Calculated properties

At the r2SCAN+rVV10 level, TaVCr₂W₂Mo₂ in P4̄m2, No. 115 (remark: doubtful: it includes the strain energy of another functional's geometry) shows an energy of mixing ΔE_mix (reference states: TaVW₄Mo₂ and TaVCr₄Mo₂, both in space group P4̄m2) of 39.54 meV atom⁻¹.